[hybrid DFT (HSE06)] CsMnHfAsS2 (space group Cmcm): computed smallest direct gap = 0.96 eV, volumetric mass density = 5.25 g/cm³
[DFT (r2SCAN)] TaCs3S4 (space group Pnma, #62): ε∞ (r2SCAN) = 3.49
[hybrid DFT (HSE06)] Rb2AgBiCl6 (space group I4/m): computed energy band gap = 3.16 eV
[DFT (r2SCAN)] In2Os2Hf3Li2 (space group I4/mmm, #139): volumetric mass density = 11.54 g/cm³, E_hull (compound itself excluded from the hull) = 50 meV per atom, atomization energy per atom = 5.28 eV per atom, electronic density of states at the Fermi level N(EF) = 0.38 per eV per atom
[DFT-PBE] Li5Cr2As4 (space group I-4): volumetric mass density = 3.47 g/cm³, E_hull (compound itself excluded from the hull) = 110 meV per atom, atomization energy per atom = 2.96 eV per atom, electronic density of states at the Fermi level N(EF) = 0.25 per eV per atom
[r2SCAN+U] K2NiXeO6 (space group Fm-3m): net spin moment = 0.00 Bohr magnetons per atom
[DFT (r2SCAN)] AlScB2O6 (space group C2/c, #15): compression modulus = 232 GPa
[DFT (r2SCAN)] Nb2Sc3Li3C4 (space group R-3m, #166): volume magnetization μ0M = 0.04 T, spin polarization ratio at the Fermi energy (absolute value) = 5 %